DFT results

the reaction CH2C(C)OH* → CHC(C)OH* + H* on Rh(211) by rev-vdW-DF2 (remark: not checked against measurements) -> reaction energy (each species adsorbed separately) -0.42 eV
the reaction cyclo[C(CHCH2)CHCHCHCH]* + O* → cyclo[C(CHCH)CHCHCHCH]* + OH* on Ni(111) by rev-vdW-DF2 (remark: not checked against measurements) -> reaction energy (each species adsorbed separately) 0.21 eV
clean copper (111) surface, reaction [C5H9O2]* + HfCp(NMe2)3 → NMe2* + [C5H9O2]Hf(C5H5)(NMe2)2* (HfCp(NMe2)3 = (cyclopentadienyl)tris(dimethylamido)hafnium) at a full inhibitor layer of pivalic acid (bound by tBuCOOH → C5H9O2* + ½ H2; 3.4 per nm²), less one molecule per cell,, cell footprint 1.48 nm² by rev-vdW-DF2//r2SCAN+rVV10 (remark: not checked against measurements; a product has no bond to the surface, and might desorb) -> reaction energy (from the separated reactants to the adsorbed products) -1.00 eV
reaction Al(CH2CHCH2)(N(CH3)2)2* → Al(N(CH3)2)2* + CH2CHCH2* on Al/Rh-terminated RhAl(110) by RPBE//rev-vdW-DF2 (remark: this method puts whole depositions too far uphill) -> reaction energy (each species adsorbed separately) -0.50 eV